DFT results

With RPBE, we obtain for the (130) C1 Ge1 Ta3 surface (space group Cmcm, orthorhombic) a H adsorption energy (RPBE) of -0.69 eV. Calculations on Co2VAl (space group Fm-3m) with r2SCAN yield a cell volume per atom of 11.7 A^3/atom. Calculations on Cu2 S2 Se1 Si1 (space group Imm2, orthorhombic) with r²SCAN+rVV10 yield a shear modulus μ of 36 GPa and a modulus of elasticity of 95 GPa. With derived from a search for surface states (r²SCAN+rVV10), we obtain for Ba2PbUO6 (space group Fm-3m) a semi-local surface gap normalised to the bulk value, E_g,surf/E_g,bulk of 84 %. Calculations on Cr4 V3 (space group R3m, rhombohedral) with PBEsol yield a heat of formation of -0.07 eV/atom. With r²SCAN+rVV10, we obtain for the (101) Ag5 Ba2 Sn3 surface (space group Ibam, orthorhombic) a surface energy of 0.77 J/m^2. Calculations on pyrite-type MgSe2 (space group Pa-3, cubic) with r2SCAN yield an ε_∞ (r2SCAN) of 6.48. Calculations on Cs2 F4 O1 Te1 (space group Cmcm, orthorhombic) with r²SCAN+rVV10 yield a net magnetization of 0.00 μB per atom. Calculations on Ga4 Nd1 Ni1 (space group Cmcm, orthorhombic) with r2SCAN yield a heat of formation of -0.57 eV/atom. With r2SCAN, we obtain for Au1 Se1 Y2 (space group Cmcm, orthorhombic) a mass per unit volume of 7.80 g cm⁻³, an energy relative to competing phases of 4 meV/atom, a cohesion energy of 5.05 eV/atom and a density of states at the Fermi level of 0.47 per eV per atom. Calculations on the (041) Al1 Zn2 Zr2 surface (space group Cmmm, orthorhombic) with r2SCAN yield a WF of 3.98 eV. With r²SCAN+rVV10, we obtain for Ba6CeO8 (space group Fm-3m) a shear modulus μ of 38 GPa and a modulus of elasticity of 99 GPa. With DD-RSH-CAM with spin-orbit coupling, we obtain for PtSe (space group P42/mmc) a calculated E_gap of 1.04 eV. Calculations on Ba2SrTi2O7 (space group I4/mmm) with r2SCAN yield an area-averaged γ of the equilibrium crystal shape (ECS) of 0.66 J/m^2, a dominant facet family's share of the equilibrium crystal shape (ECS) area of 52 %, a Wulff shape flatness of 2.122, an elongation of the Wulff shape of 1, a Wadell sphericity of the Wulff polyhedron of 0.81 and a formation energy at a particle size of 5 nm of -3.262 eV/atom. Calculations on the (120) Au3 K1 Sn3 surface (space group Pmmn, orthorhombic) with r2SCAN yield a WF of 3.87 eV. With r2SCAN, we obtain for O19 Os4 Sr7 (space group C2/m, monoclinic) a maximum local magnetic moment of 0.93 μ_B, a magnetisation μ_0M of 0.00 T and a spin polarization ratio at the Fermi energy (absolute value) of 0.00 %.